First-principles data

When MnPt12Cu3 in P4/mmm is calculated with r2SCAN, the 3d orbital population per Mn atom (occupied states) is 5.5, the occupied Mn 3d band centre relative to E_F is -2.96 eV, the 5d orbital population per Pt atom (occupied states) is 9.0, the occupied Pt 5d band centre relative to E_F is -3.46 eV, the 3d orbital population per Cu atom (occupied states) is 9.7 and the occupied Cu 3d band centre relative to E_F is -2.34 eV. When SrFe2Al10 in Cmcm is calculated with r2SCAN, the resistivity–mean free path product along the worst axis is 56.2 ×10⁻¹⁶ Ω m². When CaNi4In2 in I4/mcm is calculated with r2SCAN, the real part ε_1 of the complex permittivity for 633 nm light is -3.3 and the imaginary part of the dielectric function at 633 nm is 14. When Na3Tl5 in I4/mmm is calculated with r2SCAN, the real part ε_1 of the complex permittivity for 633 nm light is -20 and the imaginary part of the dielectric function at 633 nm is 6.6. When Y5AgS4 in C2/m is calculated with r2SCAN, the 4d orbital population per Ag atom (occupied states) is 9.7, the occupied Ag 4d band centre relative to E_F is -5.62 eV, the 4d orbital population per Y atom (occupied states) is 2.2, the 3p orbital population per S atom (occupied states) is 4.6 and the occupied S 3p band centre relative to E_F is -5.29 eV. We ran r2SCAN on LaNiGe in I41md and found that its plasma frequency ω_p is 2.75 eV, its Fermi velocity v_F (rms) is 2.86 ×10⁵ m/s, its electrical resistivity times electron MFP is 21.3 ×10⁻¹⁶ Ω m², its smallest intraband plasma frequency is 2.31 eV, its ħω_p (max) is 2.95 eV and its electrical resistivity times electron mean free path (ρ·λ) for transport along the best axis is 18.2 ×10⁻¹⁶ Ω m². We ran r2SCAN shifted to the HSE06 gap+SOC on RaPb4Se5 in Immm and found that its n (E ∥ a, λ = 589 nm) is 4.84, its refractive index along the b axis at 589 nm is 4.63 and its refractive index along the c axis at 589 nm is 4.73. We ran r2SCAN on MgCo6Ge6 in P6/mmm and found that its ε″ (interband, 3 eV) is 12 and its ε″ (interband, 5 eV) is 17.